Formula & Method & Remark & ΔH$_r$ at 298 K [eV] \\
\hline
the reaction IrH(PF3)4(g) + 23/2 H2(g) → Ir(s) + 4 PH3(g) + 12 HF(g) & ωB97M-V with measured sublimation enthalpies & this method missed its lab check & 8.37 \\
reaction Mo(CH2CHCH2)Cp(CO)2(g) → Mo(s) + CH2CCH2(g) + 5/2 C2H2(g) + 2 CO(g) + 1/2 H2(g) & ωB97M(2) with measured sublimation enthalpies & the same calculation in ωB97M-V missed its lab check & 7.58 \\